First-principles data

[HISS+SOC] Al7P3As3Sb (space group R3m): calculated smallest direct gap = 1.566 eV
[HSE06] LiRbKAs (space group No. 216): calculated smallest direct gap = 0.671 eV
[r²SCAN0] Na2LaBiTeS3 (space group No. 6), uniaxial [001] strain of +1%: calculated smallest direct gap = 3.528 eV
[PBE0-1/3] Cs2InAs (space group Amm2): calculated smallest direct gap = 1.685 eV
[DSH] ZrSiC2 (space group P3m1), at 7.5 GPa: calculated smallest direct gap = 1.307 eV
[HISS] Ba2CdAl2O6 (space group No. 12): calculated smallest direct gap = 4.551 eV
[r²SCAN0] MgBeZn2Se4 (space group R3m), on the lattice of MgBeZn2S4: calculated smallest direct gap = 4.632 eV
[SCAN] BaPO3 (space group C2/m): calculated smallest direct gap = 1.834 eV